Calculated properties

crystal; space group; functional; result
ErNiSb(110) (F-43m) on a MoTe2(0001) (P63/mmc) substrate; -; r2SCAN+rVV10; "work of separation per unit area 0.773 J m-2; minimum interfacial distance 2.51 Å; interface dipole potential step ΔV -0.474 eV"
PrHg(100) (Pm-3m) on a Bi2MoO6(100) (Pca21) substrate; -; r2SCAN+rVV10; "minimum interfacial distance 2.22 Å; interface dipole potential step ΔV -1.93 eV"
Sc2Si2O7(110) (C2/m)/InGaAs2(100) (P-4m2) [zincblende (110)] stack; -; r2SCAN+rVV10 with HSE06 band edges; "valence-band edge of Sc2Si2O7 above that of InGaAs2 -3.65 eV; conduction-band edge of Sc2Si2O7 above that of InGaAs2 2.18 eV"
intermetallic LuZr; P-6m2; r²SCAN; ΔE_f 0.1 eV/atom
PrN(100) (Fm-3m) on a Si(100) (Fd-3m) substrate; -; r2SCAN+rVV10; "minimum interfacial distance 1.75 Å; interface dipole potential step ΔV -2.06 eV"
Ag3PS4(010) (Pmn21) on a BeSe(111)A (F-43m) substrate; -; r2SCAN+rVV10; "work of separation per unit area 0.671 J m-2; minimum interfacial distance 2.15 Å; interface dipole potential step ΔV 0.370 eV"
Fd-3m Ge(100) on F-43m TmNiSb(100); -; r2SCAN+rVV10; "work of separation per unit area 1.84 J m-2; minimum interfacial distance 2.22 Å; interface dipole potential step ΔV 0.732 eV"
InGaO3(0001) (P63/mmc) on an YPO4(100) (I41/amd) substrate; -; r2SCAN+rVV10; "work of separation per unit area 0.867 J m-2; minimum interfacial distance 2.37 Å; interface dipole potential step ΔV -1.06 eV"